DFT results

MoFe2B4(112) surface (Immm) by PET-MAD, on structures that it relaxed and DFT didn't (remark: on (112), next to B and Fe) -> MLIP activation barrier Ea for N2 dissociation from the gas phase at MLIP-optimized geometries 1.52 eV, dissociation barrier of adsorbed N2 (MLIP, on MLIP-relaxed structures) 2.29 eV, energy of the N2 dissociation transition state, optimised and evaluated with a machine-learned interatomic potential 1.524 eV
K2MnP2(010) surface (Ibam) by PET-MAD, on structures that it relaxed and DFT didn't (remark: on (010), next to K, Mn and P) -> MLIP activation barrier Ea for N2 dissociation from the gas phase at MLIP-optimized geometries 2.79 eV, dissociation barrier of adsorbed N2 (MLIP, on MLIP-relaxed structures) 2.93 eV, energy of the N2 dissociation transition state, optimised and evaluated with a machine-learned interatomic potential 2.791 eV, E_ads(dissociated N2, adjacent fragments, MLIP//MLIP) 0.81 eV